Simulation summary

formula & functional & log10 k_fwd (s⁻¹) at 200 °C & log10 k_fwd (s⁻¹) at 300 °C & log10 k_fwd (s⁻¹) at 400 °C & log10 of the reverse reaction rate per site in s⁻¹ at unit coverages and 300 °C \\
\hline
dissociation of adsorbed B2 into 2 adsorbed B atoms on Al/Ir-terminated IrAl(110) & harmonic transition-state theory on RPBE//rev-vdW-DF2 & 2.6 & 4.5 & 5.9 & -4.4 \\